DFT results

[PBEsol] Ta3Mo5 [Cmmm]: bulk modulus = 255 GPa
[WC] NiSb2 [Fm-3m]: density of states within about 0.2 eV of the Fermi level = 0.357 states/eV per atom, mean Fermi velocity = 5.822 10⁵ m/s